First-principles data

compound; system; functional; remark; Ga 2p3/2 binding energy (referenced to the vacuum level of the adsorbate-free surface, calibrated to one measured line) [eV]
fluorinated β-Ga2O3(010) slab with terminal F at 2.9 per nm² and bridging F at 8.7 per nm²; "surface Ga atom (bonded to 2 O and 2 F, and to Cl of the adsorbate; 1.2 Å below the adsorbate-free surface's top heavy atom) beside reacted HfCl4 (split into Cl3Hf (on F and Ga) and Cl (on Ga)), coverage 0.73 × 10¹⁴ cm⁻²"; r2SCAN ΔSCF on r2SCAN+rVV10 geometries; "its lab check passed, but had no case like this; the surface is metastable, as it has a lower form; its calibration, in a metal, may not carry over; other products may be lower"; 1125.13